First-principles data

V6O7F5 (space group P1); r2SCAN+U; electron DOS mass mde 2.0 mₑ; Nc at 300 K 7.1e+19 cm^-3; energy separation to the next conduction band of the same spin 0.22 eV; energy offset to the CBM of the other spin channel 1.61 eV; hole effective mass 4.6 mₑ; hole density-of-states effective mass 4.1 mₑ
HgIn2S4 (space group Fd-3m); r2SCAN; electron DOS mass mde 0.093 mₑ; Nc at 300 K 7.2e+17 cm^-3; CB1–CB2 separation 0.74 eV; hole effective mass 1.2 mₑ; hole density-of-states effective mass 7.2 mₑ; NV (300 K) 4.8e+20 cm^-3
KInSb (space group C2/m); r2SCAN+rVV10; electron DOS mass mde 0.28 mₑ; Nc at 300 K 3.7e+18 cm^-3; CB1–CB2 separation 1.03 eV; hole effective mass 0.53 mₑ; hole density-of-states effective mass 0.95 mₑ; NV (300 K) 2.3e+19 cm^-3
CsGaGeSe3 (space group Cmcm); r2SCAN+rVV10; electron DOS mass mde 0.48 mₑ; Nc at 300 K 8.4e+18 cm^-3; CB1–CB2 separation 0.20 eV; hole effective mass 0.32 mₑ; hole density-of-states effective mass 0.69 mₑ; NV (300 K) 1.4e+19 cm^-3
C17H15ClO2 (space group P21); r2SCAN+rVV10; electron DOS mass mde 4.6 mₑ; Nc at 300 K 2.5e+20 cm^-3; CB1–CB2 separation 0.00 eV; hole effective mass 5.7 mₑ; hole density-of-states effective mass 4.5 mₑ; NV (300 K) 2.4e+20 cm^-3
Ag2CrO4 (space group I-42m); r2SCAN; electron DOS mass mde 0.90 mₑ; Nc at 300 K 2.1e+19 cm^-3; CB1–CB2 separation 0.82 eV; hole effective mass 2.5 mₑ; hole density-of-states effective mass 5.3 mₑ; NV (300 K) 3e+20 cm^-3
54R-ZnS (space group R3m); r2SCAN; electron DOS mass mde 0.20 mₑ; Nc at 300 K 2.2e+18 cm^-3; CB1–CB2 separation 0.01 eV; hole effective mass 1.4 mₑ; hole density-of-states effective mass 1.9 mₑ; NV (300 K) 6.6e+19 cm^-3; vs expt.: ZnS (phase not stated): hole mass 0.59 m_e
C32H36Al2Cl2CrN2S2 (space group P-1); r2SCAN+rVV10; electron DOS mass mde 7.7 mₑ; Nc at 300 K 5.4e+20 cm^-3; energy separation to the next conduction band of the same spin 0.81 eV; energy offset to the CBM of the other spin channel 0.73 eV; hole effective mass 12 mₑ; hole density-of-states effective mass 6.4 mₑ